Simulation summary

Compound, Case, Method, Remark, Result
2H-MoS₂ (space group P63/mmc) doped with 2.3×10²¹ cm⁻³ tantalum occupying 12.5% of the molybdenum sites, "bulk layered crystal, periodic array of neutral dopants, at the undoped r2SCAN+rVV10 lattice, no spin-orbit coupling", r2SCAN on r2SCAN+rVV10 geometries, not checked against measurements; the band is ill-defined at some k-points, "doped-to-undoped band velocity ratio at the Fermi surface, corrected for supercell band folding 1.04; spectral weight of the unfolded band at the Fermi surface 80 %; Ta contribution to the band at the Fermi level 3.5 %; contribution of the replaced host atom to the band at the Fermi surface before doping 7.7 %"
Si3Ge (P-4m2) with Bi on 2.08% of the Ge sites (2.5×10²⁰ cm⁻³), "ordered alloy, periodic array of neutral dopants, at the undoped r2SCAN lattice, no spin-orbit coupling", LAK on r2SCAN geometries, not checked against measurements, "doped-to-undoped band velocity ratio at the Fermi surface, corrected for supercell band folding 1.01; spectral weight of the unfolded band at the Fermi surface 81 %; Bi contribution to the band at the Fermi level 7.2 %; contribution of the replaced host atom to the band at the Fermi surface before doping 0.9 %"
heavily doped GaAs (F-43m) with 3.12% substitution of Ga by Mg ([Mg] = 6.9×10²⁰ cm⁻³), "periodic array of neutral dopants, at the undoped r2SCAN lattice, no spin-orbit coupling", DFT (r2SCAN), not checked against measurements, "doped-to-undoped band velocity ratio at the Fermi surface, corrected for supercell band folding 0.96; spectral weight of the unfolded band at the Fermi surface 95 %; Mg contribution to the band at the Fermi level 0.6 %; contribution of the replaced host atom to the band at the Fermi surface before doping 0.9 %"
"F-doped β-Ga₂O₃ (C2/m, 1.67% of O sites substituted, 9.5×10²⁰ cm⁻³)", "periodic array of neutral dopants, site beside 3 Ga (1 of them tetrahedral), at the undoped r2SCAN lattice, site symmetry m, no spin-orbit coupling", TASK on r2SCAN geometries, "not checked against measurements; another form is close in energy, and other methods may prefer it", "doped-to-undoped band velocity ratio at the Fermi surface, corrected for supercell band folding 1; spectral weight of the unfolded band at the Fermi surface 99 %; F contribution to the band at the Fermi level 0.7 %; contribution of the replaced host atom to the band at the Fermi surface before doping 0.8 %"
"2H-MoSe₂:V (P63/mmc, 12.5% Mo-site substitution, [V] = 2.0×10²¹ cm⁻³)", "bulk layered crystal, periodic array of neutral dopants, at the undoped r2SCAN+rVV10 lattice, no spin-orbit coupling", LAK on r2SCAN+rVV10 geometries, not checked against measurements, "doped-to-undoped band velocity ratio at the Fermi surface, corrected for supercell band folding 0.97; spectral weight of the unfolded band at the Fermi surface 81 %; V contribution to the band at the Fermi level 15 %; contribution of the replaced host atom to the band at the Fermi surface before doping 9.4 %"
SiGe (F-43m) with In on 6.25% of the Si sites (1.5×10²¹ cm⁻³), "ordered alloy, periodic array of neutral dopants, at the undoped r2SCAN lattice, no spin-orbit coupling", TASK on r2SCAN geometries, "not checked against measurements; the mass is rough, as the band is strongly mixed", "doped-to-undoped band velocity ratio at the Fermi surface, corrected for supercell band folding 0.97"
3C-SiC (F-43m) with Al on 3.7% of the Si sites (1.8×10²¹ cm⁻³), "periodic array of neutral dopants, at the undoped r2SCAN lattice, no spin-orbit coupling", TASK on r2SCAN geometries, not checked against measurements, "doped-to-undoped band velocity ratio at the Fermi surface, corrected for supercell band folding 0.91; spectral weight of the unfolded band at the Fermi surface 86 %; Al contribution to the band at the Fermi level 3.3 %; contribution of the replaced host atom to the band at the Fermi surface before doping 1.0 %"
"In-doped Si₃Ge (P-4m2, 1.56% of Ge sites substituted, 1.9×10²⁰ cm⁻³)", "ordered alloy, periodic array of neutral dopants, at the undoped r2SCAN lattice, no spin-orbit coupling", LAK on r2SCAN geometries, "not checked against measurements; the mass is rough, as the band is strongly mixed", "doped-to-undoped band velocity ratio at the Fermi surface, corrected for supercell band folding 0.91"
ZnO (P63mc) with Ta on 2.78% of the Zn sites (1.2×10²¹ cm⁻³), "periodic array of neutral dopants, at the undoped r2SCAN lattice, site symmetry 3m, no spin-orbit coupling", TASK on r2SCAN geometries, not checked against measurements; its carriers are neither clearly free nor bound, "ratio of doped to pristine conduction band velocity where EF would lie with one electron per dopant, corrected for the array's zone folding 0.79; Bloch character of the unfolded conduction band at the filling level for one electron per dopant atom 65 %; site-projected CB weight on Ta (at the filling level for 1 electron/dopant) 3.3 %; projected weight of the undoped conduction band on the atom to be replaced, at the level one electron per dopant would reach 1.2 %"
ZnO (space group P6_3mc) doped with 8.8×10²⁰ cm⁻³ of H replacing 2.08% of the O atoms, "periodic array of neutral dopants, at the undoped r2SCAN lattice, site symmetry 3m, no spin-orbit coupling", HSE06 on r2SCAN geometries, "not checked against measurements; another form is close in energy, and other methods may prefer it", "doped-to-undoped band velocity ratio at the Fermi surface, corrected for supercell band folding 0.92; spectral weight of the unfolded band at the Fermi surface 91 %; H contribution to the band at the Fermi level 0.6 %; contribution of the replaced host atom to the band at the Fermi surface before doping 1.1 %"
2H-MoS2 (P63/mmc) with As on 1% of the S sites (3.7×10²⁰ cm⁻³), "bulk layered crystal, periodic array of neutral dopants, at the undoped r2SCAN+rVV10 lattice, no spin-orbit coupling", TASK on r2SCAN+rVV10 geometries, not checked against measurements, "doped-to-undoped band velocity ratio at the Fermi surface, corrected for supercell band folding 0.97; spectral weight of the unfolded band at the Fermi surface 91 %; As contribution to the band at the Fermi level 2.0 %; contribution of the replaced host atom to the band at the Fermi surface before doping 0.3 %"
ZnO (space group P6_3mc) doped with 8.8×10²⁰ cm⁻³ of Ga replacing 2.08% of the Zn atoms, "periodic array of neutral dopants, at the undoped r2SCAN lattice, no spin-orbit coupling", HSE06 on r2SCAN geometries, not checked against measurements, "doped-to-undoped band velocity ratio at the Fermi surface, corrected for supercell band folding 1.02; spectral weight of the unfolded band at the Fermi surface 99 %; Ga contribution to the band at the Fermi level 1.7 %; contribution of the replaced host atom to the band at the Fermi surface before doping 1.0 %"
F-43m 3C-SiC with Sb impurities filling 6.25% of the C sites (N_Sb = 3.0×10²¹ cm⁻³), "periodic array of neutral dopants, at the undoped r2SCAN lattice, no spin-orbit coupling", TASK on r2SCAN geometries, "not checked against measurements; the mass is rough, as the band is strongly mixed", "doped-to-undoped band velocity ratio at the Fermi surface, corrected for supercell band folding 1.03"
4H-SiC (P63mc) with As on 2.78% of the Si sites (1.3×10²¹ cm⁻³), "periodic array of neutral dopants, site beside 4 C (quasi-cubic), at the undoped r2SCAN lattice, site symmetry 3m, no spin-orbit coupling", LAK on r2SCAN geometries, "not checked against measurements; another form is close in energy, and other methods may prefer it", "doped-to-undoped band velocity ratio at the Fermi surface, corrected for supercell band folding 0.97; spectral weight of the unfolded band at the Fermi surface 93 %; As contribution to the band at the Fermi level 7.0 %; contribution of the replaced host atom to the band at the Fermi surface before doping 1.9 %"
"heavily phosphorus-doped Si₃Ge (P-4m2, doping concentration 7.5 × 10²⁰ cm⁻³, 2.08% of the Si sublattice)", "ordered alloy, periodic array of neutral dopants, site beside 4 Si, at the undoped r2SCAN lattice, site symmetry -42m, no spin-orbit coupling", TASK on r2SCAN geometries, "not checked against measurements; another form is close in energy, and other methods may prefer it", "doped-to-undoped band velocity ratio at the Fermi surface, corrected for supercell band folding 0.98; spectral weight of the unfolded band at the Fermi surface 96 %; P contribution to the band at the Fermi level 4.9 %; contribution of the replaced host atom to the band at the Fermi surface before doping 1.6 %"
F-43m 3C-SiC with Bi impurities filling 3.7% of the Si sites (N_Bi = 1.8×10²¹ cm⁻³), "periodic array of neutral dopants, at the undoped r2SCAN lattice, no spin-orbit coupling", HSE06 on r2SCAN geometries, not checked against measurements, "doped-to-undoped band velocity ratio at the Fermi surface, corrected for supercell band folding 0.99; spectral weight of the unfolded band at the Fermi surface 96 %; Bi contribution to the band at the Fermi level 6.2 %; contribution of the replaced host atom to the band at the Fermi surface before doping 2.5 %"
Si₃Ge in the P-4m2 structure with 4.17% B occupancy of the Si sublattice (1.5×10²¹ cm⁻³), "ordered alloy, periodic array of neutral dopants, site beside 4 Si, at the undoped r2SCAN lattice, site symmetry -42m, no spin-orbit coupling", DFT (r2SCAN), "not checked against measurements; another form is close in energy, and other methods may prefer it", "doped-to-undoped band velocity ratio at the Fermi surface, corrected for supercell band folding 0.99; spectral weight of the unfolded band at the Fermi surface 99 %; B contribution to the band at the Fermi level 3.4 %; contribution of the replaced host atom to the band at the Fermi surface before doping 2.7 %"
"H-doped β-Ga₂O₃ (C2/m, 1.67% of O sites substituted, 9.5×10²⁰ cm⁻³)", "periodic array of neutral dopants, site beside 3 Ga (1 of them tetrahedral), at the undoped r2SCAN lattice, site symmetry m, no spin-orbit coupling", LAK on r2SCAN geometries, "not checked against measurements; another form is close in energy, and other methods may prefer it", "doped-to-undoped band velocity ratio at the Fermi surface, corrected for supercell band folding 0.82; spectral weight of the unfolded band at the Fermi surface 82 %; H contribution to the band at the Fermi level 0.5 %; contribution of the replaced host atom to the band at the Fermi surface before doping 0.8 %"
InGaZnO4 (R3m) with Sb on 11.1% of the In sites (1.4×10²¹ cm⁻³), "crystal with Ga and Zn in separate layers, periodic array of neutral dopants, at the undoped r2SCAN lattice, no spin-orbit coupling", TASK on r2SCAN geometries, not checked against measurements, "ratio of doped to pristine conduction band velocity where EF would lie with one electron per dopant, corrected for the array's zone folding 0.95; Bloch character of the unfolded conduction band at the filling level for one electron per dopant atom 82 %; site-projected CB weight on Sb (at the filling level for 1 electron/dopant) 3.1 %; projected weight of the undoped conduction band on the atom to be replaced, at the level one electron per dopant would reach 2.8 %"
heavily doped SiGe (F-43m) with 3.12% substitution of Ge by P ([P] = 7.3×10²⁰ cm⁻³), "ordered alloy, periodic array of neutral dopants, at the undoped r2SCAN lattice, no spin-orbit coupling", DFT (r2SCAN), not checked against measurements, "doped-to-undoped band velocity ratio at the Fermi surface, corrected for supercell band folding 0.95; spectral weight of the unfolded band at the Fermi surface 88 %; P contribution to the band at the Fermi level 5.5 %; contribution of the replaced host atom to the band at the Fermi surface before doping 1.6 %"
"Sb-doped Si₃Ge (P-4m2, 6.25% of Ge sites substituted, 7.5×10²⁰ cm⁻³)", "ordered alloy, periodic array of neutral dopants, at the undoped r2SCAN lattice, no spin-orbit coupling", DFT (r2SCAN), not checked against measurements, "doped-to-undoped band velocity ratio at the Fermi surface, corrected for supercell band folding 1; spectral weight of the unfolded band at the Fermi surface 99 %; Sb contribution to the band at the Fermi level 4.2 %; contribution of the replaced host atom to the band at the Fermi surface before doping 1.7 %"
P42/mnm SnO₂ with [Nb_Sn] = 1.1×10²¹ cm⁻³ (4.17% of Sn sites), "periodic array of neutral dopants, at the undoped r2SCAN lattice, no spin-orbit coupling", LAK on r2SCAN geometries, "not checked against measurements; dopant states pin the Fermi level, so the carrier count is an estimate", "band velocity relative to the undoped band's (corrected for the array's band folding, conduction band, at the level that 0.5 electrons per dopant would reach) 0.96; spectral weight kept by the unfolded band (conduction band, at the level that 0.5 electrons per dopant would reach) 96 %; share of the band on Nb (conduction band, at the level that 0.5 electrons per dopant would reach) 0.4 %; share of the band on the replaced atom before doping (conduction band, at the level that 0.5 electrons per dopant would reach) 2.4 %"
heavily doped InAs (F-43m) with 1.56% substitution of In by Sn ([Sn] = 2.8×10²⁰ cm⁻³), "periodic array of neutral dopants, at the undoped r2SCAN+rVV10 lattice, no spin-orbit coupling", LAK on r2SCAN geometries, not checked against measurements, "doped-to-undoped band velocity ratio at the Fermi surface, corrected for supercell band folding 0.94; spectral weight of the unfolded band at the Fermi surface 89 %; Sn contribution to the band at the Fermi level 7.5 %; contribution of the replaced host atom to the band at the Fermi surface before doping 0.9 %"
"Al-doped Si₃Ge (P-4m2, 1.56% of Ge sites substituted, 1.9×10²⁰ cm⁻³)", "ordered alloy, periodic array of neutral dopants, at the undoped r2SCAN lattice, no spin-orbit coupling", DFT (r2SCAN), not checked against measurements, "doped-to-undoped band velocity ratio at the Fermi surface, corrected for supercell band folding 0.98; spectral weight of the unfolded band at the Fermi surface 84 %; Al contribution to the band at the Fermi level 1.6 %; contribution of the replaced host atom to the band at the Fermi surface before doping 0.6 %"